Nb-Al compound NbAl3 (#139), Cl bound to the Al vacancy, lowest-energy Al site, Cl coordinated by 4 Nb and 8 Al; DFT (r2SCAN); nearest Cl–Nb separation: 2.70 angstrom; nearest Cl–Al separation: 2.95 angstrom; d(Cl–V_Al) with the vacancy at the nearest ideal Al site: 0.00 angstrom
Nb2N (niobium nitride) (#162), Cl_i diffusion, minimum-energy state with Cl replacing and expelling an N atom, at the highest saddle for diffusion within the (001) plane, 6 Nb and 4 N around Cl; DFT (r2SCAN); nearest Cl–Nb separation: 2.29 angstrom; nearest Cl–N separation: 2.73 angstrom; separation of the chlorine atom from the closest ideal Cl-neighboring niobium lattice site: 1.66 angstrom; jump length λ of the chlorine atom: 1.24 angstrom